Calculated properties

According to GW (G₀W₀@HSE06), SnGe11Si2 in R3m (P = 4 GPa) (remark: doubtful) has a theoretical E_gap of 0.52 eV. According to SOGGA, Fe3As in Pm-3n has a theoretical E_gap of 0.00 eV. According to PBEsol, La5Bi3 in P63/mcm has a theoretical E_gap of 0.00 eV. According to PBEsol, K3Mg2F7 in I4/mmm has a theoretical E_gap of 6.73 eV. According to HSE06, In2Al5As4Sb3 in R3m (uniaxial ε_[0001] = +1.5%, ε⊥ = 0) has a theoretical E_gap of 0.23 eV. At the r2SCAN+D3(BJ) level, C14H12Cl6Si2 in P-1 (P = 0.5 GPa) shows a theoretical E_gap of 4.38 eV. According to HSE06, MgCdCo2Ni2In2 in P-4m2 (P = 2 GPa) has a theoretical E_gap of 0.00 eV. At the LDA level, C7H5P in Pc (P = 1 GPa) shows a theoretical E_gap of 2.61 eV. At the WC level, TaNbPd in P4/nmm shows a theoretical E_gap of 0.00 eV. At the HSEsol level, BaMg4GeSi2 in P4/mmm shows a theoretical E_gap of 0.00 eV. At the r2SCAN+rVV10 level, VIrRhCo in Pmmm shows a theoretical E_gap of 0.00 eV. According to PBEsol+DMFT, InCo5S8 in C2/m has a theoretical E_gap of 0.00 eV.